First-principles data

Crystal	Symmetry	Case	Method	Remark	Result
rhombohedral SnSb2Te4	R-3m	As_Sn, 1 in 4	HSE	doubtful: it includes the strain energy of another functional's geometry	substitution energy 1.6 eV
cubic TaZn7	Fm-3m	neutral Ta_Zn (next to 12 Zn), 32-atom cell	r²SCAN	-	density of states within about 0.4 eV of the Fermi level 0.267 states/eV per atom
tetragonal TaWGeSi3	P4mm	-	r²SCAN	-	lattice constant a 3.269 Å; lattice constant c 8.058 Å
monoclinic Ca3Pt7Zn2	C2/m	Ag_Zn, 1 in 6	GGA-PBEsol	-	density of states within about 0.4 eV of the Fermi level 0.521 states/eV per atom
orthorhombic MnBiSe2Br	Pnma	(010) facet, 8.0 Å film	HSEsol	not the ground state	ionization potential 6.0 eV
orthorhombic HfZr2Rh3	Immm	-	OFR2	-	density of states within about 0.2 eV of the Fermi level 0.459 states/eV per atom
tetragonal Cs2NbSeCl5	I4mm	-	MS2	-	mean electron mass 2.63 electron masses
tetragonal ordered In0.8Ga0.2P	I-4m2	-	vdW-DF2	-	hole mass (harmonic mean over directions) 0.109 m_e
monoclinic La6GeTe5	C2/m	-	HSE	-	density of states within about 0.4 eV of the Fermi level 0.436 states/eV per atom
cubic Ta3Mo	Fm-3m	(110) facet, 9.2 Å film	HSE	-	density of states within about 0.2 eV of the Fermi level 0.721 states/eV per atom
orthorhombic Ta2WCo5	Pmmm	-	MS-B86bl	-	volume 12 Å³ per atom
L12 TaRh3	Pm-3m	In substituting for Ta, 1 in 8	HSE	doubtful	substitution energy 1.6 eV